Task: estimate the HSE06 result for SrZn$_{2}$SnSi in I4mm, no. 107.
Answer: near-Fermi-level density of states (DOS, window half-width ≈ 0.2 eV) 0.185 states/eV per atom

Task: estimate the LDA result for PdPt$_{2}$Bi$_{2}$ in R-3m, no. 166 ((0001)-plane biaxial strain: +2%, cell clamped out of plane).
Answer: near-Fermi-level density of states (DOS, window half-width ≈ 0.2 eV) 0.442 states/eV per atom, energy difference ΔE with respect to the unstrained lattice 14.57 meV per atom and average in-plane stress (tensile positive) 5.455 GPa

Task: estimate the r2SCAN result for BaAg$_{2}$AlSn in Imm2, no. 44.
Answer: near-Fermi-level density of states (DOS, window half-width ≈ 0.2 eV) 0.371 states/eV per atom, direction-averaged Drude plasma frequency 4.322 eV and directionally averaged resistivity–mean free path product 21.90 10⁻¹⁶ Ω m²

Q: What does LDA give for Mg$_{4}$LaY in F-43m, no. 216?
A: The near-Fermi-level density of states (DOS, window half-width ≈ 0.2 eV) is 1.134 states/eV per atom.